crystal; space group; system; functional; remark; result
amorphous Ga-Zn mixed oxide with a molar Ga-to-Zn ratio of 1:1; -; "Ga atom (bonded to 5 O; 2.98 Å from the defect) at interstitial H (charge -1; as a hydroxyl; nearest metals Zn at 2.5 Å, Zn at 2.6 Å, Zn at 3.0 Å, Ga at 3.0 Å and Zn at 3.2 Å)"; DFT (r2SCAN); "such values missed their lab check; a learned potential made the glass; metals trap two of the electrons"; "⁷¹Ga C_Q 21.4 MHz; asymmetry ηQ of the quadrupole coupling tensor 0.20"
amorphous multicomponent oxide with In, Ga and Zn cations in a mole ratio of 1:4:1; -; "Ga atom (neighbours O at 1.86, 1.86, 1.96, 1.97 and 1.99 Å; nearest metal Zn at 2.87 Å; 3.83 Å from the defect) at an O vacancy (charge +2; the missing O was bonded to 2 Ga and 1 Zn; nearest metals Ga at 2.2 Å, Zn at 2.5 Å, Ga at 2.9 Å, Ga at 3.0 Å and Ga at 3.2 Å)"; r2SCAN ΔSCF; "not checked against measurements; a learned potential made the glass; includes a lasting rearrangement of the glass; without the cell's charged background, about 0.2 eV higher per unit of positive charge"; EB(Ga 2p) − ⟨EB(Ga 2p, defect-free film)⟩ -0.66 eV
Si2N2O; Cmc21, no. 36; B–N complex (B_Si–N_O), charge 0, spin 1, about C1 symmetry, nucleus: N with 1 B at 1.56 Å and 2 Si at 1.72 Å, 2.47 Å from the atom with the most spin; r2SCAN on HSE06 geometries; -; "¹⁴N NQCC -1.95 MHz; N↑ − N↓ in the atom's Voronoi cell 0.101 electrons"
hydroxylated α-cristobalite SiO2(101) (single silanols, 4.9 OH/nm²); -; reaction O-H* + Sn(OMe)4 → O-Sn(OMe)3* + MeOH (first ligand exchange), periodic cell with a 1.63 nm² cross section; r2SCAN+rVV10; not checked against measurements; "E_ads before reaction (negative = bound) -1.75 eV; ΔE_rxn (separated reactants → separated products) -0.99 eV; energy of reaction ΔEr at the most favourable site studied (reactants and products both separated) -1.22 eV; pre-desorption reaction energy E_rxn (vs. separated reactants) -1.84 eV; desorption energy of the gas-phase product 0.85 eV"
MoN; Pnma, no. 62; Ar diffusing interstitially, parallel to [010], the direction of highest diffusivity, at equilibrium Ar replaces one N and pushes it off its site; RPBE + harmonic transition-state theory on rescaled r2SCAN geometries and vibrations; "not checked against measurements; the small cell strains the interstitial, raising its energy; the barrier along one axis is at rougher settings; one hop wasn't confirmed by a DFT saddle, so a barrier may be higher; most of the impurity would be trapped at vacancies, so a measured diffusivity would be lower"; "log10 diffusivity (m²/s, T = 100 °C) -33.9; log10 diffusivity (m²/s, T = 400 °C) -22.2; log10 diffusivity (m²/s, T = 800 °C) -16.7; Arrhenius activation energy Ea of diffusion at 400 °C 1.96 eV; log10 D0 (D0 in m²/s, T = 400 °C) -7.5"
amorphous Ta3N5; -; reaction Ta-N + H2 → Ta-H + H-N of one molecule with one Ta-N bond, at one 2.2 Å bond picked for a low transition state and for a low product, with the attacked Ta bonded to 6 N, and the leaving N to 3 Ta at angles of 94° and 172° to the bond; r2SCAN on r2SCAN+rVV10 geometries; "the same calculation in r2SCAN+rVV10 missed its lab check on reaction energies; a learned potential made the glass; other bonds change too; the search is unsure in glasses with a metal; the attacked bond doesn't fully break"; ΔEr with respect to the isolated gas molecule and the empty glass host (exothermic if < 0) -0.23 eV
alpha-Al2O3; -; Pd at the Al position, charge -1, spin 1, about C3 symmetry, nucleus: O with 3 Al at 1.81 to 1.95 Å and 1 Pd at 2.18 Å, 2.18 Å from the atom with the most spin, mean of 6 alike; r2SCAN on HSE06 geometries; in a test radical the isotropic part was over 25% off the all-electron value; "¹⁷O Fermi contact term -33.9 MHz; anisotropic ¹⁷O hyperfine coupling constant b (A∥ = a + 2b) -9.50 MHz"
originally adsorbate-free amorphous InGaZnO4 following oxygen-to-chlorine exchange (7.7 O removed per nm², 2 Cl added per O removed); -; reaction O(surface) + 2 HCl(g) → 2 Cl(surface) + H2O(g), lateral cell area of 1.16 nm²; HSE06//r2SCAN+rVV10; "not checked against measurements; a rebuilt layer, which a real surface needn't reach; one patch of a glass that a learned potential made"; average ΔE of reaction over the coverage range from 6.0 per nm² to the present coverage -0.96 eV
the gas-phase ligand exchange Sc(Me-amd)Cp2 + AlCl3 → Sc(Me-amd)CpCl + AlCpCl2; -; Me-amd: N,N'-dimethylacetamidinate; r2SCAN-D4//ωB97X-D3(BJ); not checked against measurements; H(products) − H(reactants) at 298 K 21.0 kJ mol⁻¹
amorphous In-Zn mixed oxide with a molar In-to-Zn ratio of 1:1; -; O atom (bonded to 2 In and 2 Zn at 1.93 to 2.20 Å) (the higher in coupling of 2 such), sample 7, generated by quenching, no defect introduced; r2SCAN with semicore states; "such values missed their lab check; a learned potential made the glass"; nuclear quadrupole coupling constant C_Q of ¹⁷O 1.34 MHz
a Si dangling bond (backed by two N and one O) near the interface of Si2N2O on Si(001); -; 3.4 Å into the amorphous Si2N2O from interface 2, total charge 0, reaction: Si• + H2 → Si-H + H; RPBE; "one path at one site in one model; not checked against measurements"; reaction energy ΔEr with non-interacting reactants and non-interacting products 1.19 eV
gas-phase reaction of Co(acac)2 with SiH2Cl2 to form Co(SiHCl2)(acac) and acetylacetone (Hacac); -; Hacac: acetylacetone (enol), acac: acetylacetonate; r2SCAN-D4//ωB97X-D3(BJ); "not checked against measurements; the saddle lies below the separated products"; ΔH‡ for the quartet channel at T = 298 K referenced to the isolated reactants 115.1 kJ mol⁻¹